Simulation summary

- Sr3As4(110) [Fdd2] on InGaAs2(001) [P-4m2] [zincblende (100)]: r2SCAN+rVV10 with HSE06 band edges valence offset (film less substrate) -0.826 eV, conduction offset (film less substrate) -0.255 eV
- sodium chloride (100) [Fm-3m] on AgLaOS(102) [P4/nmm]: r2SCAN+rVV10 with HSE06 band edges valence offset (film less substrate) -2.87 eV, conduction offset (film less substrate) 1.43 eV